Q: What does r²SCAN give for La4AuIn12 in Im-3m?
A: The mean Bader basin volume (La) is 24.6 Å³, the mean Bader basin volume (Au) is 27.3 Å³ and the mean Bader basin volume (In) is 26.9 Å³.

Task: estimate the r²SCAN result for Pt5Ni5Mo2 in C2/m.
Answer: largest spin moment within a sphere 0.32 μB

Q: What does r²SCAN give for Sn4OF6 in P2_12_12_1?
A: The volume is 20 Å³ per atom.

Task: estimate the HSE06 result for Ag3GaP2O8 in C2/m.
Answer: calculated least direct gap 3.39 eV and calculated band gap with spin-orbit coupling 3.14 eV